First-principles data

crystal & system & theory & remark & mean energy of the Zr d level in the conduction band relative to the VBM [eV] & lower edge of the Zr d level in the conduction band relative to the VBM [eV] & maximum energy of the Zr d band within the conduction band (VBM = 0) [eV] & degree of filling of the Zr d-derived band lying in the conduction band [%] & Zr-projected weight of the Zr d resonance in the conduction band [%] \\
\hline
Zn2SnO4 (P4122) with Zr at 1.5×10²¹ cm⁻³ on 12.5% of Sn sites & regularly spaced neutral dopants, constrained to the pristine r2SCAN cell, no SO coupling & TASK on r²SCAN geometries & not checked against measurements & 5.76 & 5.30 & 6.20 & 0.0 & 57 \\
Pmc21 MgZnO2 doped with 1.3×10^21 cm^-3 Zr on Zn sites (6.25% substitution) & chemically ordered alloy, periodic neutral impurities, r2SCAN lattice of the undoped host, spin-orbit coupling neglected & HSE06 on r²SCAN geometries & not checked against measurements & 6.86 & 6.44 & 7.41 & 0.0 & 51 \\